DFT results

Task: estimate the r2SCAN+rVV10 result for monoclinic Sn3SrS4 (Cm).
Answer: volume per atom 25.4 Å³/atom

Q: What does HSE06 hybrid DFT give for orthorhombic HgMgNa4F8 (Immm)?
A: The computed lowest direct bandgap is 5.07 eV.

Task: estimate the r2SCAN meta-GGA result for tetragonal AlMo2B2 (P4/mbm).
Answer: computed band gap 0.00 eV

Q: What does r2SCAN meta-GGA give for Sr3O(CO4) (Pnma)?
A: The E_f is -2.62 eV atom⁻¹.

Q: What does r2SCAN meta-GGA give for trigonal Sn2SrS3 (P-3m1)?
A: The volume per atom is 25.9 Å³/atom.

Task: estimate the r2SCAN meta-GGA result for the (110) face of orthorhombic VSmB4 (Pbam).
Answer: surface energy γ 2.51 J/m²

Task: estimate the r2SCAN meta-GGA result for rhombohedral GaScO3 (R-3).
Answer: E_f -2.92 eV atom⁻¹

Q: What does r2SCAN+rVV10 give for the (331) face of cubic GaTc2W (Fm-3m)?
A: The surface energy γ is 3.21 J/m².